DFT results

Compound; Symmetry; System; Functional; Remark; Result
Ga₃Ni₂Y₂; C2/m; shear strain of +3% between the [010] and [001] directions; r²SCAN; -; "DOS within ~0.2 eV of EF 0.676 states/eV per atom; strain energy 3.625 meV atom⁻¹; τ 2.238 GPa"
Sc4AuNi2Zn; R-3m; -; LDA; -; DOS within ~0.2 eV of EF 0.797 states/eV per atom
Ni₃Pt₃Ti₂; Pmmm; -; LAK; doubtful: the average over energy may be far from the value at the Fermi level itself, and can even change the other way; DOS within ~0.2 eV of EF 0.288 states/eV per atom
Al₂AgBa; R3̄m; -; HSE06; -; "DOS within ~0.2 eV of EF 0.640 states/eV per atom; ⟨vF⟩ 4.709 10⁵ m/s; G_VRH 24.90 GPa; E_VRH 62.47 GPa; elastic constant C11 101.4 GPa; elastic constant C12 29.96 GPa"
WRu₃Ge₄; R3; -; HSE06; -; DOS within ~0.2 eV of EF 0.340 states/eV per atom
NbTaPtTe₆; Cm; +1.5% equibiaxial strain in (001); vdW-DF-C09; -; DOS within ~0.2 eV of EF 0.275 states/eV per atom
Ga₂PdPtZr₂; P6̄m2; -; r²SCAN; -; DOS within ~0.2 eV of EF 0.530 states/eV per atom
PtLaPO; P4/nmm; at the lattice parameters of LaPtAsO; r²SCAN; -; DOS within ~0.2 eV of EF 0.304 states/eV per atom
Al₅Cu₂NiCoRu; Amm2; -; HSE06; -; "DOS within ~0.2 eV of EF 0.200 states/eV per atom; spin polarisation in the vicinity of the Fermi level 9.38 %; maximum spin magnetic moment on a single atom 1.376 μ_B"
W₃VN₅; Cm; -; TM; -; DOS within ~0.2 eV of EF 0.463 states/eV per atom
PtCoRuNb; Pmmm; (001) in-plane biaxial strain of +3%, no out-of-plane cell relaxation; WC; -; "DOS within ~0.2 eV of EF 0.869 states/eV per atom; ⟨vF⟩ 3.297 10⁵ m/s"
Co₂Y₂LaB₂O₃; I4/mmm; -; OFR2; -; DOS within ~0.2 eV of EF 0.343 states/eV per atom